DFT results

MnO2Rb [P-1, No. 2], nitrogen-on-oxygen substitution (N_O) (site 4 of 6), site fraction 1/12 by r2SCAN+rVV10 (remark: not the ground state) => cell spin magnetic moment 23 μ_B, highest spin magnetic moment among all atomic sites 3.342 μ_B
chalcopyrite silver aluminum ditelluride, hafnium-on-silver substitution (Hf_Ag), site fraction 1/10 by DFT-r2SCAN (remark: doubtful: the moment doesn't fit the electron count, so bands are partly filled on this k-mesh) => cell spin magnetic moment 2.75 μ_B, highest spin magnetic moment among all atomic sites 1.097 μ_B
Bi2O6Sr [P-31m, No. 162], ruthenium-on-bismuth substitution (Ru_Bi), dopant: Ru, 25% by rMS-RPBEl => cell spin magnetic moment 3 μ_B, highest spin magnetic moment among all atomic sites 1.886 μ_B
CuGaCr4S8 [F-43m], neutral Cr interstitial, 28-atom cell by r2SCAN+rVV10 (remark: not the ground state; doubtful: the moment doesn't fit the electron count, so bands are partly filled on this k-mesh) => cell spin magnetic moment 28.61 μ_B, highest spin magnetic moment among all atomic sites 3.563 μ_B
CdHg2MgSe4 [P3m1, No. 156], neutral vacancy on the magnesium sublattice (V_Mg), simulation box of 32 atoms by MS1 (remark: doubtful: the moment doesn't fit the electron count, so bands are partly filled on this k-mesh) => cell spin magnetic moment 0.800 μ_B, highest spin magnetic moment among all atomic sites 0.107 μ_B
CaHfO8V2 [I-4m2, No. 119], neutral vacancy on the oxygen sublattice (v_O) (site 1 of 2), simulation box of 36 atoms by optB88-vdW => cell spin magnetic moment 1.996 μ_B, highest spin magnetic moment among all atomic sites 1.651 μ_B
CdZnIn4O8 [R3m], neutral Zn vacancy, 56-atom cell by PBEsol+D3(BJ) => cell spin magnetic moment 2 μ_B, highest spin magnetic moment among all atomic sites 0.159 μ_B
HfLa2O6Sr [R3, No. 146], neutral vacancy on the lanthanum sublattice (V_La) (site 1 of 2), simulation box of 40 atoms by AM05 => cell spin magnetic moment 3 μ_B, highest spin magnetic moment among all atomic sites 0.434 μ_B
AgBC4N4 (silver tetracyanoborate) [P-43m, No. 215], arsenic-on-carbon substitution (As_C), site fraction 1/16 by DFT-r2SCAN => cell spin magnetic moment 1 μ_B, highest spin magnetic moment among all atomic sites 0.158 μ_B
GeO8Zr3 [I-42m, No. 121], cadmium-on-germanium substitution (Cd_Ge), site fraction 1/4 by r2SCAN+rVV10 => cell spin magnetic moment 2 μ_B, highest spin magnetic moment among all atomic sites 0.261 μ_B
BaCaO8Ru2 [R-3, No. 148], neutral interstitial hydrogen (H_i), simulation box of 36 atoms by r2SCAN+D3(BJ)-ATM => cell spin magnetic moment 11 μ_B, highest spin magnetic moment among all atomic sites 0.941 μ_B
fergusonite yttrium orthoniobate, cobalt-on-niobium substitution (Co_Nb), site fraction 1/4 by PBEsol+U => cell spin magnetic moment 4 μ_B, highest spin magnetic moment among all atomic sites 2.666 μ_B
CsSb2TlZn2 [P-3m1, No. 164], neutral antisite zinc on the antimony sublattice (Zn_Sb), simulation box of 24 atoms by DFT-PBEsol (remark: doubtful) => cell spin magnetic moment 0.444 μ_B, highest spin magnetic moment among all atomic sites 0.042 μ_B
ilmenite-type zinc metasilicate [R-3, No. 148], tantalum-on-zinc substitution (Ta_Zn), site fraction 1/8 by DFT-PBEsol => cell spin magnetic moment 2.926 μ_B, highest spin magnetic moment among all atomic sites 1.124 μ_B
Cd3Mg3S4Te2 [P3m1, No. 156], arsenic-on-tellurium substitution (As_Te) (next to 3 Cd and 1 Mg), site fraction 1/8 by r2SCAN+D3(BJ) (remark: doubtful: the moment doesn't fit the electron count, so bands are partly filled on this k-mesh) => cell spin magnetic moment 0.556 μ_B, highest spin magnetic moment among all atomic sites 0.169 μ_B
K6MnTe4 [P6_3mc, No. 186], neutral antisite manganese on the tellurium sublattice (Mn_Te) (7-fold site), simulation box of 44 atoms by r2SCAN+rVV10 (remark: doubtful: the moment doesn't fit the electron count, so bands are partly filled on this k-mesh) => cell spin magnetic moment 23.5 μ_B, highest spin magnetic moment among all atomic sites 4.516 μ_B
Cu2ZrSSeTe [P-1], neutral Cu-on-S antisite, 24-atom cell by DFT (LDA) (remark: doubtful) => cell spin magnetic moment 0.002 μ_B, highest spin magnetic moment among all atomic sites 0.000 μ_B
Bi2Se6Sr3 [R-3m, No. 166], germanium-on-bismuth substitution (Ge_Bi), site fraction 1/6 by r2SCAN+D3(BJ)-ATM => cell spin magnetic moment 1 μ_B, highest spin magnetic moment among all atomic sites 0.214 μ_B
rhombohedral CuO2Sc, tellurium-on-scandium substitution (Te_Sc), site fraction 1/7 by DFT-PBEsol => cell spin magnetic moment 0.999 μ_B, highest spin magnetic moment among all atomic sites 0.305 μ_B
CoC6N6H8O2 [C2/m, No. 12], neutral vacancy on the hydrogen sublattice (V_H) (site 2 of 3), simulation box of 46 atoms by r2SCAN+rVV10 => cell spin magnetic moment 7 μ_B, highest spin magnetic moment among all atomic sites 2.874 μ_B
As5AuSr8 [I-4, No. 82], neutral vacancy on the strontium sublattice (V_Sr) (site 1 of 2), simulation box of 28 atoms by DFT-r2SCAN => cell spin magnetic moment 2 μ_B, highest spin magnetic moment among all atomic sites 0.443 μ_B
α-tellurium(IV) oxide [P4_12_12, No. 92], rhenium-on-tellurium substitution (Re_Te), site fraction 1/8 by LAK => cell spin magnetic moment 3 μ_B, highest spin magnetic moment among all atomic sites 2.537 μ_B
hexagonal digallium trisulfide [P6_1, No. 169], lead-on-gallium substitution (Pb_Ga) (site 2 of 2), site fraction 1/12 by BEEF-vdW => cell spin magnetic moment 1 μ_B, highest spin magnetic moment among all atomic sites 0.216 μ_B
Al7As2P4Sb [R3m, No. 160], neutral vacancy on the phosphorus sublattice (V_P) (site 3 of 4), simulation box of 56 atoms by B3LYP (remark: doubtful) => cell spin magnetic moment 0.500 μ_B, highest spin magnetic moment among all atomic sites 0.063 μ_B
Cd3S3Te2Zn2 [Cm, No. 8], gallium-on-cadmium substitution (Ga_Cd) (site 3 of 3), site fraction 1/9 by DFT-PBEsol (remark: doubtful: the moment doesn't fit the electron count, so bands are partly filled on this k-mesh) => cell spin magnetic moment 0.556 μ_B, highest spin magnetic moment among all atomic sites 0.099 μ_B
monoclinic Ba2CoO7Si2, neutral interstitial hydrogen (H_i), simulation box of 24 atoms by PBEsol+SOC => cell spin magnetic moment 4.994 μ_B, highest spin magnetic moment among all atomic sites 2.492 μ_B, highest atom-resolved orbital moment mL in absolute value 0.192 μ_B
AlLiO6Si2 [C222, No. 21], mercury-on-aluminum substitution (Hg_Al), site fraction 1/4 by LAK => cell spin magnetic moment 1 μ_B, highest spin magnetic moment among all atomic sites 0.205 μ_B
Mo3S9SeW2, nitrogen-on-sulfur substitution (N_S) (site 8 of 9) in a sheet, dopant: N, 5.56% by DFT-HSE06 (remark: doubtful) => cell spin magnetic moment 0.000 μ_B, highest spin magnetic moment among all atomic sites 0.000 μ_B
GaInSTe, cobalt-on-gallium substitution (Co_Ga) in a sheet, site fraction 1/9 by DFT-r2SCAN (remark: doubtful: the moment doesn't fit the electron count, so bands are partly filled on this k-mesh) => cell spin magnetic moment 3 μ_B, highest spin magnetic moment among all atomic sites 2.396 μ_B
orthorhombic silicon(IV) sulfide, bromine-on-sulfur substitution (Br_S), site fraction 1/32 by r2SCAN+D3(BJ) => cell spin magnetic moment 1 μ_B, highest spin magnetic moment among all atomic sites 0.156 μ_B
double perovskite strontium aluminum niobate, cobalt-on-niobium substitution (Co_Nb), site fraction 1/4 by r2SCAN+rVV10 => cell spin magnetic moment 2 μ_B, highest spin magnetic moment among all atomic sites 1.342 μ_B
BaLaMnNbO6 [P1], neutral O vacancy (site 1 of 6), 30-atom cell by DFT-PBEsol (remark: not the ground state) => cell spin magnetic moment 13 μ_B, highest spin magnetic moment among all atomic sites 4.023 μ_B